DFT results

HgZnSeS (Cc, no. 9), -2.4% [010] uniaxial strain
functional: r²SCAN
calculated smallest valence-to-conduction band gap at the same k-point: 0.710 eV

Ba3SeTe2 (P-3m1), on the lattice of Pb3SeTe2
functional: TASK
calculated smallest valence-to-conduction band gap at the same k-point: 2.359 eV

Ba2ZnTe2F2 (P-4m2, no. 115)
functional: PBE0
calculated smallest valence-to-conduction band gap at the same k-point: 3.077 eV

MgY2F8 (C2/m)
functional: HSE06
calculated smallest valence-to-conduction band gap at the same k-point: 9.577 eV